Formula; Space group; Method; Remark; Magnetic moment per atom [μB/atom]
CuMoS2; P-1; r²SCAN+rVV10; -; 0.00
Co3In; Cmcm; r2SCAN; -; 0.00
Cu2RhO2F; P-1; r2SCAN; the magnetic order is undecided; 0.04
RuIrTaSe6; Pmn2_1; r²SCAN+rVV10; -; 0.00
Bi2CuCoO6; I4/m; r²SCAN+U+rVV10; -; 0.20
Al2RhSe5; Pm; r²SCAN+rVV10; -; 0.00
PtAu2MoO6; C2; r2SCAN; -; 0.00
Ta6AlBi; F4132; r2SCAN; -; 0.00
CoFeSe3; Pca21; r²SCAN+rVV10; the magnetic order is undecided; 0.20
CrCoAl2; P4/mmm; PBEsol; -; 0.10
CuCdO2; P2_1/m; r²SCAN+U; -; 0.00
Cs4PtAu2; Pnma; r2SCAN; -; 0.00
CaMn2F6; C2/c; r²SCAN+U; -; 0.00
NaBO2; R-3c; r2SCAN; -; 0.00
AlSi6; R-3m; r2SCAN; -; 0.00
Cu3MnGa2Rh2O9; P-6m2; r²SCAN+U; the magnetic order is undecided; 0.00
NbPdZn2; P4/nmm; r2SCAN; -; 0.00
Cu5C2S; P3; r2SCAN; -; 0.00
Ti3Te2; I4/mmm; r2SCAN; -; 0.00
Hf7Fe6Ge6H8; I4/mmm; r2SCAN; the magnetic order is undecided; 0.21
ZnFe2F8; P-4; r²SCAN+U; -; 0.00
MgZn2Te3; P3_1; r²SCAN+rVV10; -; 0.00
GeV4S8; F-43m; r2SCAN; the magnetic order is undecided; 0.00
MgNi2Bi; R3m; r²SCAN+rVV10; -; 0.00
TeSeO4; Ima2; r²SCANh; -; 0.00
MnBr2; R3m; r²SCAN+U+rVV10; -; 0.00
chalcopyrite BeSiN2; -; r2SCAN; -; 0.00
MgSiP2; P4_12_12; r2SCAN; -; 0.00
NaPd2Al; Fm-3m; r2SCAN; -; 0.00
CaLa3Fe2Ti2P2N6; P4mm; r2SCAN; -; 0.03
Sn2PO4; C2; r²SCAN+rVV10; -; 0.00
ZrSe4; P2_1; r²SCAN+rVV10; -; 0.00